First-principles data

## LiF(100), reaction Li(C2H5)* → Li vacancy + Li(C2H5)(g) at a top Li atom (originally bonded to 5 F), A = 1.18 nm² per surface cell
rev-vdW-DF2//r²SCAN+rVV10 results
remark: not checked against measurements
desorption energy of the etch product: 2.80 eV

## Mg4Rh7P6 in Im-3m, cubic, after r2SCAN structural relaxation
r²SCAN + Boltzmann transport with a constant mean free path results
remark: this method missed its lab check
apparent carrier density from the size of the mean Hall coefficient at 295 K: 0.673 ×10²² cm⁻³
Hall mobility at 295 K per nm of mean free path: 3.06 cm²/(V s)

## non-crystalline SiO2 with 4.1 surface OH groups per square nanometer, reaction O-H* + MoOF4 → O-MoOF3* + HF at a full inhibitor layer of bis(dimethylamino)dimethylsilane (bound by SiMe2(NMe2)2 + H* → SiC4H12N* + C2H7N; 2.1 per nm²), less one molecule per cell,, slab cell with a surface area of 1.45 nm²
optB88-vdW//r²SCAN+rVV10 results
remark: not checked against measurements; one patch of a glass that a learned potential made; the reference layer relaxed to a lower form; the slab has a lower form
transition-state energy (relative to the separated reactants): -0.04 eV
shift of the transition-state energy by the inhibitor (inhibited less uninhibited surface, each at its best site): 0.49 eV
reaction energy (from the separated reactants to the adsorbed products): -0.29 eV
reaction energy (from the separated reactants to the separated products): 0.14 eV

## chlorine substituted for nickel at the (110) twin boundary in MnP-structured NiSi, Γ = 1/0.68 atoms/nm²
r2SCAN meta-GGA results
remark: not checked against measurements; the solute relaxes over 1 Å off that site
segregation energy from a substitutional site in bulk NiSi (negative if bound) (most stable site): -1.18 eV

## Mo(HN(CH3)2)(N(CH3)2)3(NH) adsorbed on Mo/N-terminated β-Mo2N(001)
rev-vdW-DF2 results
remark: this method missed its lab check
formation energy (against Mo(s), CH4(g), NH3(g) and H2(g)): 3.61 eV

## Si(100)-(2×1), with one F on each dimer atom, etch step (*O)2(*SiF)SiF + F(g) → (*O)(*SiF)SiF2 + *O• (F• breaking the Si-O back bond, from the Si side; O inserted in two of its back bonds), 1.18 nm² cell
RPBE//r²SCAN+rVV10 results
remark: r2SCAN+rVV10 missed its lab check on barriers; a barrierless path may exist; its electronic state is in doubt; other bonds change too; semilocal DFT tends to lower or remove radicals' barriers; the saddle covers only a later part of the step; the saddle covers only part of the step
reverse barrier: 1.37 eV

## the gas-phase reaction [ZnCl(NH2)]2 → 2 ZnCl(NH2)
a collision-limit estimate on PBE0-D3(BJ) results
remark: not checked against measurements
log10 of an upper bound on the high-pressure rate constant in s⁻¹ (200 °C): 1.2
log10 of an upper bound on the high-pressure rate constant in s⁻¹ (300 °C): 4.4
log10 of an upper bound on the high-pressure rate constant in s⁻¹ (400 °C): 6.6

## surface reaction CHC_ads → C2_ads + H_ads on Al3Sc(111), Al/Sc termination
rev-vdW-DF2 results
remark: the surface itself rearranges
C-H distance in the transition state (breaking bond): 1.58 Å
magnitude of the transition state's imaginary frequency (rigid slab): 1075 cm-1
net Bader charge on the adsorbate in the transition state: -3.04 e
zero-point correction to the forward barrier: -0.13 eV